## α-cristobalite SiO2(101) surface with a coverage of 4.9 F/nm², etch step (*O)2SiF2 + H2O(g) → (*O)SiF2(OH) + *OH (H2O breaking the Si-O back bond; once the site has reacted with 1 HF), simulation box with 1.63 nm² in-plane area
transition-state theory on RPBE//r2SCAN+rVV10 results
remark: r2SCAN+rVV10 missed its lab check on barriers; a lower path may exist
log10 of the reaction rate per free site in s⁻¹ from the gas phase at 1 Torr and 25 °C: -20.2
log10 of the reaction rate per free site in s⁻¹ from the gas phase at 1 Torr and 250 °C: -10.7
log10 of the reaction rate per free site in s⁻¹ from the gas phase at 1 Torr and 600 °C: -5.5